DFT results

## CN$_{6}$O (Pnma), under 4 GPa
r²SCAN+D3(BJ) results
absorption edge at α = 10 μm⁻¹: 3.837 eV
spectral reflectance at 589 nm: 13.32 %
optical constant n at 589 nm: 2.150
extinction coefficient κ (λ = 589 nm): 0.000
optical constant n at 193 nm: 2.006
extinction coefficient κ (λ = 193 nm): 0.592

## MnNi3Se2S2 (Cmm2)
SevenNet-l3i5 (machine-learned potential) results
remark: without LO-TO splitting
highest-frequency Γ mode without LO–TO splitting: 363 cm⁻¹

## CrS2 (Fd-3m)
LDA results
remark: doubtful: it includes the strain energy of another functional's geometry
formation energy per atom: -0.6 eV/atom

## Hf$_{2}$NiSi$_{2}$ (C2/m), ε$_{biax}$ = -2.4% in the (001) plane
r2SCAN results
near-Fermi-level density of states (DOS, window half-width ≈ 0.2 eV): 0.475 states/eV per atom
elastic strain energy: 18.60 meV/atom
half-trace of the in-plane stress tensor (compression negative): -8.513 GPa

## S$_{4}$Sn$_{2}$Te$_{2}$V (Cm)
PBEsol+DMFT results
long-time d-shell moment in the paramagnet (maximum over sites): 0.603 μ_B
largest instantaneous d-shell magnetic moment: 1.882 μ_B
quasiparticle mass enhancement factor m*/m$_{b}$: 1.380

## tetragonal CaO$_{3}$Ti (I4/mcm), +2.4% strain along the [100] axis, no transverse cell relaxation
LDA results
reciprocal of the direction-averaged inverse hole effective mass: 1.799 mₑ

## SeSi (P6$_{3}$mc)
vdW-DF results
atomic volume: 30 Å^3/atom

## double perovskite CoO$_{6}$ReSr$_{2}$
LAK results
remark: doubtful
largest atomic spin magnetic moment: 2.747 μ_B

## C$_{5}$CrNbSi$_{3}$ (P3m1)
vdW-DF-C09 results
near-Fermi-level density of states (DOS, window half-width ≈ 0.2 eV): 0.340 states/eV per atom
spin polarization around the Fermi energy: 18.61 %
largest atomic spin magnetic moment: 1.319 μ_B

## Br$_{3}$Pu, nanosheet
PBEsol results
total magnetic moment per atom: 1.2 μ_B/atom

## GaInN$_{4}$SnZn (Aem2), Cm ordered phase, 100% dissimilar pairs
r2SCAN results
average electron effective mass: 0.07 mₑ

## Al$_{3}$As$_{2}$B$_{3}$Sb$_{4}$ (P3m1)
PBEsol results
atomic volume: 21 Å^3/atom

## Ag$_{2}$CoCu (P4/mmm)
rSCAN results
near-Fermi-level density of states (DOS, window half-width ≈ 0.2 eV): 0.389 states/eV per atom
largest atomic spin magnetic moment: 2.054 μ_B

## GeO$_{3}$Sn (P2$_{1}$/m)
rev-vdW-DF2 results
remark: doubtful: it relaxed to a cell whose proportions differ from the given one's by over 8%
formation energy per atom: -1.6 eV/atom

## rock-salt CdS (Fm-3m)
r²SCANh results
calculated E$_{gap}$: 1.3 eV
observed: CdS (phase not stated): band gap = 2.4 eV (bulk macrocrystals)

## AlAs$_{2}$In$_{2}$P (P$\bar{3}$m1)
PET-OMAD-S (machine-learned potential) results
atomic volume: 20 Å^3/atom